DFT results

We ran r2SCAN meta-GGA on wollastonite-2M (calcium metasilicate) and found that its m$_e$* is 0.51 m₀.

We ran r2SCAN meta-GGA on tetragonal Fr$_3$O$_4$Pt [I4/mmm] and found that its m$_e$* is 4.30 m₀.

When rhombohedral PtS$_8$Sn$_3$ [R$\bar{3}$m] is calculated with r2SCAN+rVV10, the m$_e$* is 0.49 m₀.

When Gd2GeBr2 [P-3m1] is calculated with r2SCAN+rVV10, the m$_e$* is 0.39 m₀.

We ran r2SCAN meta-GGA on spinel MgS$_4$Y$_2$ [Fd$\bar{3}$m] and found that its m$_e$* is 0.48 m₀.

When tetragonal Ba$_3$Bi$_2$O$_6$ [I4/mmm] is calculated with r2SCAN meta-GGA, the m$_e$* is 0.63 m₀.

When monoclinic F$_5$N$_3$OZr$_4$ [P2$_1$/c] is calculated with r2SCAN meta-GGA, the m$_e$* is 1.10 m₀.

We ran r2SCAN meta-GGA on orthorhombic B$_3$Gd$_2$Na$_3$O$_9$ [Amm2] and found that its m$_e$* is 1.50 m₀.